Simulation summary

bcc Mo(110) / C2/m CuAl(010) junction, bottom layer named first, 19:2 surface-cell coincidence, residual strain ≤ 0.6%, close-packed rows at 2° to those of the preceding crystal
functional: LAK + Landauer transport
remark: the same calculation in r2SCAN missed its lab check on sharp joins of pure metals; an idealized interface
RA: 2.05 fΩ m²
average electron reflection coefficient, incident from the bottom Mo: 72.7 %
averaged electron reflection probability from the overlying CuAl side: 51.7 %
Landauer conductance divided by cross-sectional area: 0.3036 ×10¹⁵ S/m²

C11b MoSi2 (9 -1 2)/(0 1 -5) 91° asymmetric grain boundary
functional: r²SCAN + Landauer transport
remark: this method missed its lab check on pure metals' clean boundaries; sensitive to the cell, as the crystal has few channels
RA: 22.2 fΩ m²
mean electron reflection probability for incidence from the (9 -1 2) grain: 70.5 %
mean electron reflection probability for incidence from the (0 1 -5) grain: 75.5 %
Landauer conductance divided by cross-sectional area: 0.03293 ×10¹⁵ S/m²

Σ13 (111) twist grain boundary in fcc Rh
functional: PBEsol + Landauer transport
remark: the same calculation in r2SCAN missed its lab check
RA: 0.298 fΩ m²
mean electron reflectance: 39.5 %
Landauer conductance divided by cross-sectional area: 1.328 ×10¹⁵ S/m²

the bcc Mo(001) / fcc Ir(001) junction, listed from the bottom up, matched at 10:13 surface cells, strained by up to 0.8%, each crystal's close-packed rows turned from the last one's by 15°
functional: LAK + Landauer transport
remark: the same calculation in r2SCAN missed its lab check; an idealized interface
RA: 1.53 fΩ m²
average electron reflection coefficient, incident from the bottom Mo: 62.5 %
⟨R⟩ for electrons impinging from the top Ir lead: 76.8 %
Landauer conductance divided by cross-sectional area: 0.4538 ×10¹⁵ S/m²

N-terminated rock-salt TaN(111) / hcp Ru(0001) junction, bottom layer named first, 3:4 surface-cell coincidence, residual strain ≤ 0.2%, close-packed rows at 30° to those of the preceding crystal
functional: LAK + Landauer transport
remark: the same calculation in r2SCAN missed its lab check on sharp joins of pure metals; an idealized interface
RA: 2.45 fΩ m²
average electron reflection probability R from the lower TaN side: 80.4 %
⟨R⟩ for electrons impinging from the top Ru lead: 80.4 %
Landauer conductance divided by cross-sectional area: 0.3283 ×10¹⁵ S/m²

the Σ17 (334)[1-10] symmetric tilt grain boundary in rock-salt TiN
functional: LAK + Landauer transport
remark: the same calculation in r2SCAN missed its lab check on pure metals' clean boundaries
RA: 0.946 fΩ m²
mean electron reflectance: 55.5 %
Landauer conductance divided by cross-sectional area: 0.5862 ×10¹⁵ S/m²

the Σ9 (111)/(-1-15)[1-10] asymmetric tilt grain boundary in fcc Ir
functional: r²SCAN + Landauer transport
remark: this method missed its lab check
RA: 0.516 fΩ m²
mean electron reflection probability for incidence from the (111) grain: 48.4 %
mean electron reflection probability for incidence from the (-1-15) grain: 52.2 %
Landauer conductance divided by cross-sectional area: 0.9744 ×10¹⁵ S/m²

asymmetric 52.2° grain boundary (3 -4 0)/(2 -11 10) (Σ75) in L12 Al3Sc
functional: PBEsol + Landauer transport
remark: the same calculation in r2SCAN missed its lab check on pure metals' clean boundaries
RA: 1.92 fΩ m²
mean electron reflection probability for incidence from the (3 -4 0) grain: 52.6 %
mean electron reflection probability for incidence from the (2 -11 10) grain: 52.3 %
Landauer conductance divided by cross-sectional area: 0.2732 ×10¹⁵ S/m²

the bcc Ta(110) / MnP-type NiSi(010) junction, listed from the bottom up, matched at 11:3 surface cells, strained by up to 0.8%, each crystal's close-packed rows turned from the last one's by 7°
functional: PBEsol + Landauer transport
remark: the same calculation in r2SCAN missed its lab check on sharp joins of pure metals; an idealized interface; a lower structure may exist
RA: 2.01 fΩ m²
average electron reflection coefficient, incident from the bottom Ta: 82.1 %
averaged electron reflection probability from the overlying NiSi side: 44.6 %
Landauer conductance divided by cross-sectional area: 0.3154 ×10¹⁵ S/m²

the Σ73 (1 1 12)[1-10] symmetric tilt grain boundary in bcc W
functional: LAK + Landauer transport
remark: the same calculation in r2SCAN missed its lab check
RA: 0.942 fΩ m²
mean electron reflectance: 42.3 %
Landauer conductance divided by cross-sectional area: 0.4489 ×10¹⁵ S/m²

the fcc Rh(111) / Pd3Si-terminated Fe2P-type Pd2Si(0001) junction, listed from the bottom up, matched at 16:3 surface cells, strained by up to 2.1%, each crystal's close-packed rows turned from the last one's by 21°
functional: LAK + Landauer transport
remark: the same calculation in r2SCAN missed its lab check on sharp joins of pure metals; an idealized interface; may not be converged; a lower structure may exist
RA: 2.47 fΩ m²
average electron reflection coefficient, incident from the bottom Rh: 87.8 %
averaged electron reflection probability from the overlying Pd2Si side: 44.4 %
Landauer conductance divided by cross-sectional area: 0.2675 ×10¹⁵ S/m²

Σ3 (771)/(113) [1-10] asymmetric tilt grain boundary in gold, fcc phase
functional: PBEsol + SOC + Landauer transport
remark: the same calculation in r2SCAN missed its lab check
RA: 0.147 fΩ m²
mean electron reflection probability for incidence from the (771) grain: 12.4 %
mean electron reflection probability for incidence from the (113) grain: 10.5 %
Landauer conductance divided by cross-sectional area: 0.7840 ×10¹⁵ S/m²

Σ19 (532)[-111] symmetric tilt grain boundary in CsCl-type RuAl
functional: PBEsol + Landauer transport
remark: the same calculation in r2SCAN missed its lab check on pure metals' clean boundaries
RA: 0.807 fΩ m²
mean electron reflectance: 52.5 %
Landauer conductance divided by cross-sectional area: 0.6505 ×10¹⁵ S/m²

Σ3 (111)[1-10] symmetric tilt grain boundary in bcc Nb
functional: LAK + Landauer transport
remark: the same calculation in r2SCAN missed its lab check; a lower structure of the clean boundary exists
RA: 0.449 fΩ m²
mean electron reflectance: 45.4 %
Landauer conductance divided by cross-sectional area: 1.011 ×10¹⁵ S/m²

twin boundary in MoP (WC-type, twin plane (11-26))
functional: LAK + Landauer transport
remark: the same calculation in r2SCAN missed its lab check on pure metals' clean boundaries
RA: 1.78 fΩ m²
mean electron reflectance: 56.0 %
Landauer conductance divided by cross-sectional area: 0.3154 ×10¹⁵ S/m²

(110)-oriented all-bcc W/Mo/W sandwich with a spacer of 4 Mo monolayers, bottom-up layer order, up to 0.4% applied strain, close-packed rows parallel
functional: LAK + Landauer transport
remark: the same calculation in r2SCAN missed its lab check on sharp joins of pure metals; an idealized interface
RA: 0.210 fΩ m²
mean electron reflectance: 12.8 %
Landauer conductance divided by cross-sectional area: 0.6121 ×10¹⁵ S/m²

(11-23)[1-100] symmetric tilt grain boundary of hcp Re
functional: r²SCAN + Landauer transport
remark: this method missed its lab check
RA: 0.869 fΩ m²
mean electron reflectance: 52.9 %
Landauer conductance divided by cross-sectional area: 0.6095 ×10¹⁵ S/m²

C11b WSi2 (-3 0 1)/(-5 -1 8) 50° asymmetric grain boundary
functional: LAK + Landauer transport
remark: the same calculation in r2SCAN missed its lab check on pure metals' clean boundaries; a lower structure may exist; sensitive to the cell, as the crystal has few channels
RA: 67.8 fΩ m²
mean electron reflection probability for incidence from the (-3 0 1) grain: 89.9 %
mean electron reflection probability for incidence from the (-5 -1 8) grain: 90.9 %
Landauer conductance divided by cross-sectional area: 0.01333 ×10¹⁵ S/m²

Cu/TiN/Cu sandwich with fcc (111) metal and a 7-plane, N-terminated B1 TiN(111) interlayer, bottom layer first, near-coincidence cell with 13, 9 and 13 surface unit cells, strain no more than 1%, twist angles between neighbouring crystals' close-packed directions θ1 = 14°, θ2 = 14°, leads mutually twinned
functional: r²SCAN + Landauer transport
remark: this method missed its lab check on sharp joins of pure metals; an idealized interface
RA: 2.62 fΩ m²
mean electron reflectance: 74.5 %
Landauer conductance divided by cross-sectional area: 0.2841 ×10¹⁵ S/m²

melt-quenched W2N interlayer about 10 Å thick between bcc W(110) electrodes, lowest-energy structure of 3 small-cell samples, stack written from bottom to top, close-packed directions parallel
functional: r²SCAN + Landauer transport
remark: this method missed its lab check on sharp joins of pure metals; a learned potential made the glass; the film has reacted with the leads
RA: 4.05 fΩ m²
mean electron reflectance: 76.4 %
Landauer conductance divided by cross-sectional area: 0.1888 ×10¹⁵ S/m²

hcp Ru(10-10)/6.9 O atoms per nm²/hcp Ru(10-10) junction, from bottom to top, no twist between close-packed directions
functional: r²SCAN + Landauer transport
remark: this method missed its lab check on sharp joins of pure metals; an idealized interface
RA: 0.702 fΩ m²
mean electron reflectance: 49.8 %
Landauer conductance divided by cross-sectional area: 0.7098 ×10¹⁵ S/m²

Σ53 (950)[001] symmetric tilt grain boundary in bcc Mo
functional: r²SCAN + Landauer transport
remark: this method missed its lab check
RA: 0.824 fΩ m²
mean electron reflectance: 49.8 %
Landauer conductance divided by cross-sectional area: 0.6045 ×10¹⁵ S/m²

Cu(111) / Rh(111) heterojunction, both fcc, bottom layer named first, 13:12 surface-cell coincidence, residual strain ≤ 1.1%, close-packed rows at 16° to those of the preceding crystal
functional: LAK + Landauer transport
remark: the same calculation in r2SCAN missed its lab check; an idealized interface
RA: 0.418 fΩ m²
average electron reflection coefficient, incident from the bottom Cu: 17.5 %
⟨R⟩ for electrons impinging from the top Rh lead: 59.4 %
Landauer conductance divided by cross-sectional area: 0.9195 ×10¹⁵ S/m²

MnP-type NiSi(010) / 7 atomic planes of N-terminated rock-salt TiN(111) / bcc Mo(110) junction, bottom-up layer order, 5:19:20 surface-cell ratio, up to 3% applied strain, close-packed rows parallel
functional: r²SCAN + Landauer transport
remark: this method missed its lab check on sharp joins of pure metals; an idealized interface; a lower structure may exist
RA: 4.73 fΩ m²
average electron reflection probability R from the lower NiSi side: 70.8 %
⟨R⟩ for electrons impinging from the top Mo lead: 85.4 %
Landauer conductance divided by cross-sectional area: 0.1652 ×10¹⁵ S/m²

Σ25 (534)[11-2] symmetric tilt grain boundary in fcc Cu
functional: PBEsol + Landauer transport
remark: the same calculation in r2SCAN missed its lab check
RA: 0.222 fΩ m²
mean electron reflectance: 19.9 %
Landauer conductance divided by cross-sectional area: 0.8980 ×10¹⁵ S/m²

the (31-42) twin boundary in hcp Os
functional: LAK + Landauer transport
remark: the same calculation in r2SCAN missed its lab check
RA: 1.53 fΩ m²
mean electron reflectance: 64.8 %
Landauer conductance divided by cross-sectional area: 0.4235 ×10¹⁵ S/m²

the hcp Ru(0001) / 4 atomic planes of CsCl-type RuAl(110) / hcp Ru(0001) junction, listed from the bottom up, matched at 15:8:15 surface cells, strained by up to 2.6%, close-packed rows parallel
functional: PBEsol + Landauer transport
remark: the same calculation in r2SCAN missed its lab check on sharp joins of pure metals; an idealized interface
RA: 2.05 fΩ m²
mean electron reflectance: 77.2 %
Landauer conductance divided by cross-sectional area: 0.3773 ×10¹⁵ S/m²

the bcc Mo(110) / Sc-terminated CrB-type ScSi(010) junction, listed from the bottom up, matched at 12:6 surface cells, strained by up to 1.7%, close-packed rows parallel
functional: LAK + Landauer transport
remark: the same calculation in r2SCAN missed its lab check on sharp joins of pure metals; an idealized interface
RA: 3.06 fΩ m²
average electron reflection coefficient, incident from the bottom Mo: 81.7 %
averaged electron reflection probability from the overlying ScSi side: 40.7 %
Landauer conductance divided by cross-sectional area: 0.1999 ×10¹⁵ S/m²

Ir/TaN/Ir sandwich with fcc (111) metal and a 7-plane, N-terminated B1 TaN(111) interlayer, bottom layer first, near-coincidence cell with 4, 3 and 4 surface unit cells, strain no more than 0.7%, twist angles between neighbouring crystals' close-packed directions θ1 = 30°, θ2 = 30°, leads mutually twinned
functional: LAK + Landauer transport
remark: the same calculation in r2SCAN missed its lab check on sharp joins of pure metals; an idealized interface; a lower structure may exist
RA: 3.70 fΩ m²
mean electron reflectance: 87.3 %
Landauer conductance divided by cross-sectional area: 0.2360 ×10¹⁵ S/m²

C11b WSi2(110) / about 10 Å of melt-quenched TiN / C11b WSi2(110) junction, arithmetic mean of 3 small samples, bottom-up order, close-packed directions of the two crystals parallel
functional: r²SCAN + Landauer transport
remark: this method missed its lab check on sharp joins of pure metals; a learned potential made the glass; sensitive to the cell, as the crystal has few channels
RA: 15.8 fΩ m²

Si-terminated fluorite CoSi2(111) / 7 atomic planes of Ta-terminated rock-salt TaN(111) / Si-terminated fluorite CoSi2(111) junction, layers given from bottom to top, coincidence supercell of 9:13:9 surface cells, strain ≤ 0.4%, close-packed directions rotated by 14° then 14° from one crystal to the next, both leads in the same orientation
functional: r²SCAN + Landauer transport
remark: this method missed its lab check on sharp joins of pure metals; an idealized interface; a lower structure may exist
RA: 6.05 fΩ m²
mean electron reflectance: 83.4 %
Landauer conductance divided by cross-sectional area: 0.1377 ×10¹⁵ S/m²

Σ75 (7-51)[11-2] symmetric tilt grain boundary in CsCl-type NiAl
functional: r²SCAN + Landauer transport
remark: this method missed its lab check on pure metals' clean boundaries; may depend on the cell's size
RA: 0.621 fΩ m²
mean electron reflectance: 39.1 %
Landauer conductance divided by cross-sectional area: 0.6289 ×10¹⁵ S/m²